First-principles data

A palladium-for-indium substitution in orthorhombic indium monosulfide [Pnnm, orthorhombic] (substituted fraction x = 1/16) was studied in vdW-DF-cx (remark: doubtful), where its total spin moment per cell equals 0.092 μB and its maximum atom-resolved spin moment equals 0.031 μB.
Within DFT-r2SCAN, the (100) surface of Ba2MgAsSb [Cmc21, orthorhombic] (4.7 Å thin film) is found to have an E_vac − E_CBM of 1.2 eV.
Within SevenNet-l3i5 (machine-learned potential), Li12Bi3Sb [Imm2, orthorhombic] is found to have a cell volume per atom of 21 A^3/atom.
Within DFT-HSE06, Ti substituting for Cr (site 2 of 2) in CaCr2Se4 [P2/m] (1 in 8) is found to have a theoretical largest eigenvalue gap in the neighborhood of the Fermi level of 1.059 eV, a theoretical ε(lowest unoccupied) − ε(highest occupied) of 1.059 eV, a total spin moment per cell of 22 μB and a maximum atom-resolved spin moment of 3.175 μB.
Within DFT-r2SCAN, the (110) surface of YSO [Cmce, orthorhombic] (10.2 Å thin film) is found to have an ionisation energy of 4.4 eV.
Si substituting for In (next to 4 P) in In4NP3 [Amm2] (1 in 16) was studied in r²SCAN+D3(BJ) (remark: doubtful: it includes the strain energy of another functional's geometry), where its substitution energy E_sub equals -0.7 eV.
The (110) surface of Sc5FeZn4 [P4/mmm] (4.6 Å film) was studied in SevenNet-l3i5 (machine-learned potential), where its E_surf equals 0.8 J m⁻².
Within rev-vdW-DF2, a platinum-for-molybdenum substitution in A15 Mo3Sn [Pm-3n, cubic] (substituted fraction x = 1/24) is found to have a density of states within about 0.4 eV of the Fermi energy of 0.625 states/eV per atom.
TiV2 [I4/mmm] was studied in MEAM (force field) (remark: doubtful: it relaxed to a cell whose proportions differ from the given one's by over 8%), where its G_Hill equals 91.89 GPa, its Hill-averaged Young's modulus equals 230.8 GPa, its elastic stiffness c11 equals 307.3 GPa, its elastic stiffness c12 equals 39.42 GPa, its elastic stiffness c13 equals 115.2 GPa and its elastic stiffness c33 equals 267.8 GPa.
Within r²SCAN+rVV10, a barium-for-strontium substitution in SrNiCuGa [R3m, rhombohedral] (substituted fraction x = 1/8) is found to have a density of states within about 0.4 eV of the Fermi energy of 0.511 states/eV per atom.
Within SevenNet-l3i5 (machine-learned potential), Mo3PdSe8 [R-3, rhombohedral] is found to have a cell volume per atom of 20 A^3/atom.
Neutral phosphorus on the selenium site (site 4 of 4) in KTiPSe5 [P-1, triclinic] (32-atom supercell, referenced to the pure elements) was studied in DFT-r2SCAN, where its E_form equals 1.7 eV.
A cobalt-for-copper substitution in delafossite cuprous aluminate [R-3m, rhombohedral] (substituted fraction x = 1/16) was studied in AM05, where its total spin moment per cell equals 1.999 μB and its maximum atom-resolved spin moment equals 1.927 μB.
The (010) surface of Mg2La3Pt2AuIn [Amm2, orthorhombic] (13.2 Å thin film) was studied in HISS (remark: doubtful: it includes the strain energy of another functional's geometry), where its E_surf equals 1.2 J m⁻².
Within r²SCAN+SOC, Y4Rh3Pd [P4/mmm, tetragonal] is found to have a density of states within about 0.4 eV of the Fermi energy of 0.491 states/eV per atom.
Within DFT-r2SCAN, a gallium-for-platinum substitution in Sr3CoPtO6 [R-3c, rhombohedral] (substituted fraction x = 1/4) is found to have a length of lattice vector a of 9.597 Å, a unit-cell parameter c of 11.11 Å, a mean distance between the dopant and its 6 nearest neighbours of 2.001 Å and a relative change in mean atomic volume of -0.797 %.
The (010) surface of Sc6Ge2PTe3 [C2/m] (5.9 Å film) was studied in DFT-HSE06, where its work function Φ equals 4.1 eV.
Within vdW-DF-cx, a chlorine-for-sulfur substitution in Zr2PS2 [R-3m, rhombohedral] (substituted fraction x = 1/14) (remark: doubtful: it includes the strain energy of another functional's geometry) is found to have a substitution energy E_sub of -0.5 eV.
Within r²SCAN+rVV10, an indium-for-nickel substitution in spinel nickel germanate (substituted fraction x = 1/8) (remark: doubtful: it includes the strain energy of another functional's geometry) is found to have a substitution energy E_sub of 0.8 eV.
WMo2Se2Te4 [P-6m2, hexagonal] was studied in DFT (LDA), where its theoretical largest eigenvalue gap in the neighborhood of the Fermi level equals 0.544 eV and its theoretical ε(lowest unoccupied) − ε(highest occupied) equals 0.544 eV.
PtAg5 [P-62m, hexagonal] was studied in EAM (force field), where its cell volume per atom equals 16 A^3/atom.
Within DFT-PBEsol, Au5Ag4Ge [P4/mmm] is found to have a lowest zone-center optical phonon frequency (negative if imaginary) of 18.43 1/cm.
A neutral W vacancy in TaWMo2 [P4/mmm] (32-atom cell, from the pure elements) was studied in DFT-PBEsol, where its E_form equals 4.6 eV.
Y3Sc2InN6 [P2/m] was studied in DFT-HSE06, where its length of lattice vector a equals 4.735 Å, its cell length b equals 4.707 Å and its unit-cell parameter c equals 7.503 Å.